When the (110) CsGeB3O7 surface (Pna21) is calculated with DFT (r2SCAN), the surface formation energy is 0.49 J m⁻².
We ran DFT (r2SCAN) on the (100) defect chalcopyrite HgGa2S4 surface and found that its VBM depth below vacuum is 6.59 eV.
When Ta4Ga2C (C2/m) is calculated with phonons alone in r2SCAN, at 300 K, the electronic mean free path ℓ at T = 300 K calculated with r²SCAN is 6.9 nm.
When Ba3BiN (P63/mmc) is calculated with DFT (r2SCAN), the heat of formation is -1.04 eV/atom.
When Ca2CdP2 (Cmc21) (start: r²SCAN, carriers: electrons) is calculated with G0W0 from r2SCAN, with spin-orbit coupling where it matters, averaged at 300 K, over all directions, the ⟨me*⟩ (G₀W₀) is 0.21 m0.
When Hg3ZnS4 (P-43m) (wavelength: 355, thickness: 2000, diameter: 50, bias: 3, gap: HSE06, bands: hse06) is calculated with AMSET (on HSE06's bands), the photodiode electron mobility μn is 314.5 cm²/(V s) and the μh (photodiode) is 11.1 cm²/(V s).
We ran r2SCAN+U on Cr3(PO4)2 (P21/c) and found that its total magnetic moment per atom is 0.00 Bohr magnetons per atom.
We ran r2SCAN+U on NiTi2O5 (Cmcm) and found that its crystal density is 4.29 g/cm^3 and its signed distance to the hull of all other phases (positive above) is 34 meV per atom.
We ran DFT (r2SCAN) on Hf6CO2 (P-31m) and found that its K0 is 179 GPa.
When Cd2Sn2SbP3 (C2) is calculated with r2SCAN+rVV10, the K0 is 60 GPa.
We ran r2SCAN+rVV10 on bixbyite In2O3 and found that its shear modulus of elasticity is 64 GPa and its Young's modulus of elasticity is 172 GPa. In experiments on In2O3 (phase not stated), the Young's modulus is 160.03 GPa (film, 298 K, crystallised by plasma bombardment at -800 V bias, on glass, 30 nm indentation depth, nanoindentation).
We ran DFT (r2SCAN) on the (130) surface of Hf2ZrZnN (Cmcm) and found that its surface formation energy is 1.89 J m⁻².
When Cd3AsI2Cl (Pm) is calculated with r2SCAN+rVV10, the crystal density is 5.08 g/cm^3, the signed distance to the hull of all other phases (positive above) is 38 meV per atom and the atomisation energy per atom is 2.24 eV/atom.
We ran r2SCAN+rVV10 on NaLiSe (Pnma) and found that its shear modulus of elasticity is 24 GPa and its Young's modulus of elasticity is 59 GPa.
We ran HSE06+D3 on NaLi3(NH2)4 (I-4) and found that its heat of formation is -0.55 eV/atom.
We ran an independent-particle absorption spectrum (r2SCAN, shifted to G0W0's gap) on Mg3Te2Se (Cc) and found that its Abbe no. is 19.7, its E(α = 1 μm⁻¹) is 4.12 eV, its zero-frequency birefringence at the independent-particle level is 0.003, its spread in the absorption edge across light polarizations is 0.12 eV, its n(0) (IPA) is 2.12 and its high-frequency dielectric constant ε∞ in the independent-particle approximation is 4.49.